Calculated properties

Compound, Space group, Case, Functional, min. optical phonon freq. at Γ (imag. as negative) [1/cm]
AlCu2InO4, P-3m1, "-2.4% biaxial strain in the (0001) plane, other dimensions held", MACE-MPA-0+D3(BJ) (machine-learned potential), 47.63
GeSi3, "R3m, rhombohedral", -, PBE, 94.39
AgSn3, "Cmmm, orthorhombic", -, SevenNet-l3i5 (machine-learned potential), -38.33
titanium aluminide (TiAl), "P-6m2, hexagonal", -, EAM (force field), 183.3
TaHfSi2, "P2_1/m, monoclinic", -, PET-MAD-S 1.6 (machine-learned potential), 113.7
tantalum nitride (TaN), "P6_3/mmc, hexagonal", -1.5% biaxial strain in the (0001) plane, r²SCAN, 147.7
CoHfF6, "Fm-3m, cubic", -, PET-OMat-S (machine-learned potential), 12.97
HfTaAlC, "P-3m1, trigonal", -, PET-OMat-S (machine-learned potential), 54.16